Simulation summary

r2SCAN predicts that SnMnCu2Se2S2 (space group C2) has a bulk-to-shear modulus ratio of 2.80, a longitudinal acoustic velocity of 4.44 km s⁻¹, a transverse elastic wave velocity v_t of 2.18 km s⁻¹, an average speed of sound of 2.45 km s⁻¹, a Debye temperature of 261 K and a κ_L,min of 0.63 W/(m·K).
r2SCAN predicts that double perovskite ReLuSr2O6 has a shortest Re–O distance of 1.94 Å, a shortest Lu–O distance of 2.16 Å and a shortest Sr–O distance of 2.55 Å.
r2SCAN gives Zn2AuRu (space group P4/mmm) an interband contribution to ε_2 at 3 eV of 11 and an interband contribution to ε_2 at 5 eV of 8.2.
r²SCAN with spin–orbit coupling predicts that Zn2NaCs3F8 (space group P-3m1) has a valence-band spin-splitting energy of 0.00 meV, a coefficient α of the SOC-induced valence-band spin splitting of 0.00 eV Å, a spin splitting of the conduction band of 0.00 meV and a conduction-band spin-splitting coefficient α of 0.00 eV Å.
r2SCAN gives InPdY2 (space group P4/mmm) a plasma frequency ω_p of 4.50 eV, a root-mean-square Fermi velocity of 6.26 ×10⁵ m/s, a product of electrical resistivity ρ and carrier mean free path λ of 15.8 ×10⁻¹⁶ Ω m², a lowest plasma frequency ω_p of 3.96 eV, a Drude plasma energy (maximum over directions) of 4.75 eV and a resistivity–mean free path product along the best axis of 14.4 ×10⁻¹⁶ Ω m².
r2SCAN gives Sn4Zn4La3 (space group C2/m) a plasma frequency ω_p of 2.46 eV, a root-mean-square Fermi velocity of 4.28 ×10⁵ m/s, a product of electrical resistivity ρ and carrier mean free path λ of 38.6 ×10⁻¹⁶ Ω m², a lowest plasma frequency ω_p of 2.30 eV, a Drude plasma energy (maximum over directions) of 2.72 eV and a resistivity–mean free path product along the best axis of 31.6 ×10⁻¹⁶ Ω m².
r²SCAN+rVV10 gives MgSiF6·6H2O (space group P21/c) an electron occupation of the 2p subshell per fluorine atom of 5.6 and a fluorine 2p band centre (filled states only, valence band top at zero) of -2.97 eV.
r2SCAN predicts that TcThRbN4 (space group P21/m) has a shortest Tc–N distance of 1.76 Å, a shortest Th–N distance of 2.40 Å and a shortest Rb–N distance of 3.00 Å.